{"compound": "monoclinic HfO2", "space_group": "P21/c", "system": "C on O's site next to W on Hf's site, charge -1, spin 1/2, on the O site with 4 Hf at a mean 2.20 Å, about C1 symmetry, nucleus: W with 1 C at 1.85 Å and 6 O at 2.00 to 2.71 Å, part of the defect and with the most spin", "method": "r2SCAN on HSE06 geometries", "remark": "transition-metal guests' couplings missed their lab check; the orbital term is left out, and may be large; the isotropic part lacks core polarization; in a test radical the isotropic part was over 25% off the all-electron value", "anisotropic ¹⁸³W hyperfine coupling constant b (A∥ = a + 2b) [MHz]": -29.5}
{"compound": "bare θ-TaN(0001), ending in Ta", "system": "surface Ta atom (bonded to 3 N, and to O of the adsorbate; level with the adsorbate-free surface's top heavy atom; one of 3 alike) beside reacted iPrOH (split into C3H7O (on Ta) and H (on Ta)), at a coverage of 1.12/nm²", "method": "RPBE ΔSCF on r2SCAN+rVV10 geometries", "remark": "its lab check passed, but had no case like this; the surface is metastable, as it has a lower form; other products may be lower", "Ta 4f7/2 CLS relative to the substrate component [eV]": -0.52}
{"compound": "α-cristobalite SiO2(101) with 4.9 single silanols per nm²", "system": "etch step (*O)2SiCl2 + Cl2(g) → (*O)SiCl3 + *OCl (Cl2 breaking the Si-O back bond; once the site has reacted with 1 HCl), 1.63 nm² cell", "method": "r2SCAN+rVV10", "remark": "this method missed its lab check on barriers; a lower path may exist", "E(TS) − E(adsorbed reactants) [eV]": 2.87, "transition state energy ETS referenced to the free reactants [eV]": 2.48, "Ea (reverse) [eV]": 1.27, "effective activation energy Ea,eff (greatest rise from any state to any later state) [eV]": 2.87}
{"compound": "ZnO (zinc(II) oxide)", "system": "substitutional lithium on the zinc site paired with substitutional copper on the zinc site (Li_Zn–Cu_Zn), charge -1, spin 1/2, about Cs symmetry, nucleus: Zn with 4 O at 1.94 to 1.99 Å, 3.13 Å from the atom with the most spin, mean of 2 alike", "method": "DD-PBE0 on HSE06 geometries", "remark": "the isotropic part lacks core polarization", "a_iso(⁶⁷Zn) [MHz]": -2.90, "axial component (A∥ − A_iso)/2 of the ⁶⁷Zn hyperfine tensor [MHz]": -0.35}
{"compound": "GaAs (gallium(III) arsenide)", "system": "substitutional manganese on the gallium site (Mn_Ga), charge -1, spin 5/2, about Td symmetry, nucleus: Ga with 4 As at 2.42 to 2.47 Å, 4.02 Å from the atom with the most spin, mean of 12 alike", "method": "DD-PBE0 on HSE06 geometries", "remark": "the isotropic part lacks core polarization", "A_iso(⁶⁹Ga) [MHz]": 15.4, "Ga-69 dipolar hyperfine constant A_dip (A∥ = A_iso + 2A_dip) [MHz]": 0.63}
{"compound": "the reaction HCOOH* → COOH* + H* on Mo(321) precovered with 3.6 N(CH3)2 per nm²", "system": "1.11 nm² cell", "method": "optB88-vdW//rev-vdW-DF2", "remark": "not checked against measurements", "reaction energy at infinite separation of the adsorbed species [eV]": -0.79}
{"compound": "c-indium(III) oxide", "system": "substitutional yttrium on the indium site (Y_In), 6-fold O-coordinated In site, mean distance 2.19 Å, total magnetic moment 1 μB for q = +1 and 0 μB for q = 0", "method": "hybrid DFT (HSE06)", "remark": "such barriers missed their lab check, and real ones can be far lower", "electron capture barrier Eb (classical, CCD, initial charge state q = +1) [eV]": 0.14}
{"compound": "ZrSi2", "space_group": "Cmcm", "system": "O trapped at a vacancy of Zr", "method": "r2SCAN+rVV10 on rescaled r2SCAN geometries", "remark": "not checked against measurements", "log10 of the vacancy concentration per host atom required to trap 50% of the O at 100 °C": -10.2, "log10 of the vacancy concentration per host atom required to trap 50% of the O at 400 °C": -6.0, "log10 of the vacancy concentration per host atom required to trap 50% of the O at 800 °C": -4.1}